We ran DFT-r2SCAN on cubic BiAuCa and found that its net magnetic moment μ is 0.00 μ_B/atom.